DFT results

underdense amorphous InGaZnO4 of density 5.24 g/cm³, Ga atom (bonded to 4 O; 3.91 Å from the defect) at an O vacancy (charge +2; the missing O was bonded to 1 Ga and 2 Zn; nearest metals Zn at 2.1 Å, Zn at 3.1 Å, Zn at 3.3 Å, Zn at 3.4 Å and In at 3.4 Å) / LAK on r2SCAN geometries (remark: such values missed their lab check; a learned potential made the glass; includes a lasting rearrangement of the glass) / C_Q (e²qQ/h) of ⁷¹Ga 24.1 MHz